Compound	System	Method	Remark	Shortest Hf–Cl bond length [angstrom]	Longest Hf–Cl bond [angstrom]	Shortest Hf–O bond length to the surface [angstrom]	Maximum Hf–O bond distance to the substrate [angstrom]	Perpendicular height above the outermost heavy atom of the adsorbate-free substrate [angstrom]
adsorbate-free β-Ga2O3(010)	Hf atom (in Cl3Hf; bonded to 3 Cl, and to 3 O of the surface) of reacted HfCl4 (split into Cl3Hf (on Ga and O) and Cl (on Ga)), adsorbed at a surface density of 0.73 × 10¹⁴ per cm²	r²SCAN+rVV10	the surface is metastable, as it has a lower form; other products may be lower	2.36	2.65	1.94	2.19	1.5